Compound  Case  Method  Remark  Result
Mg in place of one Si atom 0.4 Å below the Si-terminated TaSi2(10-12) surface  -  rev-vdW-DF2  this method missed its lab check on pure metals  substitution energy (Mg taken from solid Mg, Si returned to solid Si) 0.40 eV; segregation energy (from the like site 4.2 Å deep, negative if this site is favored) -1.12 eV
intermediate minimum on the potential energy surface for the gas-phase ligand exchange TaF5 + BCl3 → TaClF4 + BCl2F  singlet state, old and new bonds both present  ωB97X-D3(BJ)  -  Ta-F distance (bond that the reaction breaks) 2.16 Å; Ta-F Mayer bond order (bond that the reaction breaks) 0.36; B-Cl distance (bond that the reaction breaks) 2.08 Å; B-Cl Mayer bond order (bond that the reaction breaks) 0.64; Ta-Cl distance (bond that the reaction forms) 2.48 Å; Ta-Cl Mayer bond order (bond that the reaction forms) 0.69
thermal ALD growth of NiAl (Ni(CH2CHCH2)2 → AlH3(N(CH3)3)) on NiAl(110) with mixed Al/Ni termination  doses: 10 Pa for 2 s then 100 Pa for 10 s, with 5 s purges  a mean-field microkinetic model on r2SCAN+rVV10//rev-vdW-DF2 (worse than guessing on published processes)  this model missed its lab check; growth from the precursor alone may be false; the model has no sink for the precursor's carbon, so any that stays limits growth; the cycles deposit an excess of the co-reactant's metal, off the film's composition, with solid C favoured; the co-reactant alone keeps depositing its own metal  net Al growth per cycle (300 °C) 95000 atoms/nm²; net Ni growth per cycle (300 °C) 0.40 atoms/nm²; net Al growth per cycle (400 °C) 3.8e+06 atoms/nm²; net Ni growth per cycle (400 °C) 1.4 atoms/nm²
reaction Ru(C2H5)Cp(CO)2* → Ru(C2H4)Cp(CO)2* + H* on Ru(0001) precovered with 3.1 C2H5 per nm²  supercell area of 1.59 nm²  rev-vdW-DF2  this method missed its lab check on clean surfaces' barriers; the barrier may be too high, as the path starts above the reactants' lowest state  activation barrier from the adsorbed reactant 1.15 eV; energy of the transition state relative to the gas-phase reactant -1.58 eV; energy of the transition state less that on the clean surface, both relative to the gas 0.53 eV
Pca2₁ Hf0.5Zr0.5O2 with 3.12% Cd on cation sites, compensated by vacancies on 1.56% of O sites  zero stress, single Zr16Hf15CdO63 SQS, homogeneous polarization switching via Pbcm, O ions crossing the cation planes  r2SCAN+rVV10  not checked against measurements  switching barrier 148.4 meV per formula unit; energy of the reversed state relative to the start, with the dopants left in place 0.9 meV per formula unit; spontaneous polarization (half the charge switched along c) 65.5 μC/cm²
a (110) superlattice of rock-salt MgO and BeO  4 and 2 cation planes in turn, stress-free, space group P21, pseudocubic axes a ≤ b, single domain at 0 K and fixed strain  r2SCAN+rVV10 with PBEsol's Born charges and ε∞  not checked against measurements; r2SCAN+rVV10 misses the rise in permittivity seen in real (Be,Mg)O films  permittivity between fields of ±1 MV/cm (normal to the layers) 7.90; polarization induced by 1 MV/cm (normal to the layers) 0.61 μC/cm²; energy density stored at 1 MV/cm (normal to the layers) 0.31 J/cm³
gas-phase reaction Al(MeCp)(CH3)2 → Al(MeCp)(CH3) + CH3  -  ωB97M-V//PBE0-D3(BJ)  not checked against measurements  reaction enthalpy at 298 K 334.1 kJ/mol
isolated neutral Cu–Ru atom pair  lowest-lying state found, measured from the free-atom dissociation limit  scalar-relativistic ωB97M-V  not checked against measurements  interaction energy (0.7 Å apart) 568.0 eV; interaction energy (0.8 Å apart) 327.8 eV; interaction energy (0.9 Å apart) 197.8 eV; interaction energy (1 Å apart) 121.9 eV; interaction energy (1.1 Å apart) 75.54 eV; interaction energy (1.2 Å apart) 46.80 eV